{"formula": "AlMo", "sg": "P4/mmm", "xc": "DFT (LDA)", "cell volume per atom [Å^3/atom]": 14.7}
{"formula": "GaPt7", "sg": "Fm-3m", "xc": "GFN1-xTB (tight binding)", "incompressibility [GPa]": 184}
{"formula": "Ga2InN3", "sg": "Imm2", "xc": "MACE-MPA-0+D3(BJ) (machine-learned potential)", "cell volume per atom [Å^3/atom]": 12.7}
{"formula": "HfZrO4", "sg": "P-4m2", "case": "at 6 GPa", "xc": "DFT-r2SCAN", "electron effective mass [m₀]": 0.86}